Calculated properties

α-Al2O3 (space group R-3c), complex formed by a C-on-O substitution and a C-on-O substitution, charge +1, spin 1/2, about C1 symmetry, nucleus: Al with 3 O at 1.74 to 1.80 Å and 2 C at 2.02 to 2.06 Å, 2.02 Å from the atom with the most spin by DD-PBE0 on HSE06 geometries (remark: the isotropic part lacks core polarization) -> isotropic ²⁷Al hyperfine coupling a 16.8 MHz, axial ²⁷Al hyperfine coupling b (A∥ = a + 2b) 2.76 MHz